Calculated properties

With a mean-field microkinetic model on optB88-vdW//rev-vdW-DF2 (worse than guessing on published processes), we obtain for thermal ALD of Ru on Ru(10-15) from RuCp2, then O2, then H2 (doses: 10 Pa for 2 s then 100 Pa for 10 s then 100 Pa for 10 s, with 5 s purges) (remark: this model missed its lab check; every site acts as a step edge in the model; the precursor already loosens a ligand as it lands; the model has no sink for the precursor's carbon, so any that stays limits growth; no growth of Ru; that may be false, as this functional puts deposition too far uphill) a net Ru gain per ALD cycle at a substrate temperature of 100 °C of 0.00 atoms/nm².
Calculations on thermal ALD of RuSi on Ru/Si-terminated CsCl-type RuSi(110) from Ru(C6H6)(chd), then SiCl4, then H2 (doses: 10 Pa for 2 s then 100 Pa for 10 s then 100 Pa for 10 s, with 5 s purges, chd: 1,3-cyclohexadiene) with a mean-field microkinetic model on RPBE//rev-vdW-DF2 (worse than guessing on published processes) (remark: this model missed its lab check; growth from the precursor alone may be false; the model has no sink for the precursor's carbon, so any that stays limits growth; some by-products' volatility is assumed; no growth of RuSi; that may be false, as this functional puts deposition too far uphill) yield a net Ru gain per ALD cycle at a substrate temperature of 400 °C of 0.00 atoms/nm² and a net Si gain per ALD cycle at a substrate temperature of 400 °C of 0.00 atoms/nm².